{"compound": "intermetallic ScAgAu", "space_group": "#107", "method": "PBEsol", "formation energy [eV per atom]": -0.63}
{"compound": "La3PdAl3Ge2 (lanthanum palladium aluminum germanide)", "space_group": "#189", "method": "r2SCAN", "formation energy [eV per atom]": -0.80}
{"compound": "TlPbAs (thallium lead arsenide)", "space_group": "#164", "method": "r2SCAN", "formation energy [eV per atom]": 0.00}
{"compound": "TiSi2-type titanium digermanide", "method": "r2SCAN", "formation energy [eV per atom]": -0.39}